crystal, space group, functional, total magnetic moment per atom [μB/atom]
La3Al, Pnma, r2SCAN meta-GGA, 0.00